| compound | space group | case | theory | result |
|---|---|---|---|---|
| rhombohedral Al1 Ga1 P1 Se1 | R3m, No. 160 | - | optB86b-vdW | D_calc 3.77 g/cm3 |
| dilute solid solution of aluminum in copper at 650 °C | - | - | LDA | solute–vacancy exchange barrier 0.594 eV; relaxation volume V_rel of the solute atom 2.97 Å³; Arrhenius activation energy of the solute diffusivity 2.18 eV; log₁₀ solute diffusivity (cm²/s) -13.47 |
| BaNiP | Pnma | compare: structure | RPBE | RPBE band gap 0.00 eV |
| ZnBeSe2 | Pna21 | interstitial Li | the study of a defect (r2SCAN+rVV10, against HSE06's band edges) | defect formation energy E_f (E_F at midgap, most favorable chemical potentials) 1.19 eV |
| Cs8Nb2O9 | P-1 | - | r2SCAN | calculated energy gap 2.2 eV |
| orthorhombic Ba1 Cu1 Te3 Y1 | Cmcm, No. 63 | - | r2SCAN+rVV10 | D_calc 6.03 g/cm3; E_hull (compound itself excluded from the hull) -34 meV atom⁻¹; cohesion energy 4.52 eV per atom |
| Pt5TlP | P4/mmm | (001) surface | RPBE | ΔE_C (RPBE) 2.32 eV; ΔE_ads(CH3) at the RPBE level 0.55 eV; energy of adsorption of C minus that of CH3 using the Hammer–Hansen–Nørskov revised PBE (RPBE) functional 1.77 eV |
| Pr3ZnPO4 | R-3m | - | r2SCAN | average volume per atom 17 Å3/atom |